Calculated properties

DFT (PBE) run on caesium hafnium iodide in Fm-3m, #225 finished: magnetic moment = 0.00 μB per atom
DFT (r2SCAN) run on B2TaV in Amm2, #38 finished: G = 230 GPa, E = 547 GPa